{"compound": "Cs2SiSe3", "space_group": "C2/m", "method": "r²SCAN+rVV10", "lattice thermal conductivity in its best direction at 300 K by the Boltzmann equation in r2SCAN [W/(m K)]": 0.66}
{"compound": "TiOSe", "space_group": "P2_13", "method": "r²SCAN", "lattice thermal conductivity in its best direction at 300 K by the Boltzmann equation in r2SCAN [W/(m K)]": 7.84}
{"compound": "rynersonite (CaTa2O6)", "method": "r²SCAN", "lattice thermal conductivity in its best direction at 300 K by the Boltzmann equation in r2SCAN [W/(m K)]": 9.82}
{"compound": "AuSc3O6", "space_group": "P-1", "method": "r²SCAN", "lattice thermal conductivity in its best direction at 300 K by the Boltzmann equation in r2SCAN [W/(m K)]": 9.40}
{"compound": "Cu2InAlSe2S2", "space_group": "C2", "method": "r²SCAN", "lattice thermal conductivity in its best direction at 300 K by the Boltzmann equation in r2SCAN [W/(m K)]": 5.51}
{"compound": "wurtzite ZnSe", "space_group": "P63mc", "method": "r²SCAN", "lattice thermal conductivity in its best direction at 300 K by the Boltzmann equation in r2SCAN [W/(m K)]": 17.58}
{"compound": "Li7TaO6", "space_group": "R3", "method": "r²SCAN", "lattice thermal conductivity in its best direction at 300 K by the Boltzmann equation in r2SCAN [W/(m K)]": 4.65}
{"compound": "Ga3AlN4", "space_group": "Pmn2_1", "system": "temperature: 300", "method": "r²SCAN", "lattice thermal conductivity in its best direction at 300 K by the Boltzmann equation in r2SCAN [W/(m K)]": 134.25, "mean lattice thermal conductivity with one isotope of each element at 300 K by the Boltzmann equation in r2SCAN [W/(m K)]": 141.65, "share of the heat-carrying phonons' scattering that is by four-phonon collisions at 300 K by the Boltzmann equation in r2SCAN [%]": 3.0, "free path beyond which half of the heat is carried at 300 K by the Boltzmann equation in r2SCAN [nm]": 642.4, "lattice thermal conductivity along a at 300 K by the Boltzmann equation in r2SCAN [W/(m K)]": 133.24, "lattice thermal conductivity along b at 300 K by the Boltzmann equation in r2SCAN [W/(m K)]": 128.52}
{"compound": "α-Ga4GeO8", "method": "r²SCAN", "lattice thermal conductivity in its best direction at 300 K by the Boltzmann equation in r2SCAN [W/(m K)]": 22.59}
{"compound": "Mg3SiO5", "space_group": "P63mc", "method": "r²SCAN", "lattice thermal conductivity in its best direction at 300 K by the Boltzmann equation in r2SCAN [W/(m K)]": 2.18}
{"compound": "CaZn7O8", "space_group": "P3m1", "method": "r²SCAN", "lattice thermal conductivity in its best direction at 300 K by the Boltzmann equation in r2SCAN [W/(m K)]": 13.66}
{"compound": "chalcopyrite BeSnAs2", "method": "r²SCAN+rVV10", "lattice thermal conductivity in its best direction at 300 K by the Boltzmann equation in r2SCAN [W/(m K)]": 26.31, "rise in the lattice thermal conductivity in r2SCAN with dispersion forces at 300 K with one isotope of each element [%]": 6.82}
{"compound": "Ga2Te3", "space_group": "Cc", "method": "r²SCAN+rVV10", "lattice thermal conductivity in its best direction at 300 K by the Boltzmann equation in r2SCAN [W/(m K)]": 3.75}
{"compound": "ZrW2O8", "space_group": "C2/c", "method": "r²SCAN", "lattice thermal conductivity in its best direction at 300 K by the Boltzmann equation in r2SCAN [W/(m K)]": 2.48}
{"compound": "Cu2CdSiTe2Se2", "space_group": "C2", "system": "temperature: 300", "method": "r²SCAN", "lattice thermal conductivity in its best direction at 300 K by the Boltzmann equation in r2SCAN [W/(m K)]": 3.63, "mean lattice thermal conductivity with one isotope of each element at 300 K by the Boltzmann equation in r2SCAN [W/(m K)]": 3.48, "share of the heat-carrying phonons' scattering that is by four-phonon collisions at 300 K by the Boltzmann equation in r2SCAN [%]": 14.5, "free path beyond which half of the heat is carried at 300 K by the Boltzmann equation in r2SCAN [nm]": 132.7, "lattice thermal conductivity along a at 300 K by the Boltzmann equation in r2SCAN [W/(m K)]": 3.24, "lattice thermal conductivity along b at 300 K by the Boltzmann equation in r2SCAN [W/(m K)]": 3.56}
{"compound": "chalcopyrite ZnSnAs2", "space_group": "I-42d", "method": "r²SCAN+rVV10", "lattice thermal conductivity in its best direction at 300 K by the Boltzmann equation in r2SCAN [W/(m K)]": 18.64}